Computed values

Calculations on triclinic iron(II) titanate (space group #2) (transition: Néel) with r²SCAN+U fit to orders, Monte Carlo yield an antiferromagnetic ordering temperature T_N by total-energy mapping of 32 K. Experiment gives FeTiO3 (ilmenite, R-3) a Néel temperature of -215 °C.
With r²SCAN+U+rVV10 fit to orders, Monte Carlo, we obtain for Fe(OH)2 (space group P-3m1) (transition: Néel) an antiferromagnetic ordering temperature T_N by total-energy mapping of 20 K. As measured, Fe(OH)2 (P-3m1) has a Néel temperature of 34 K.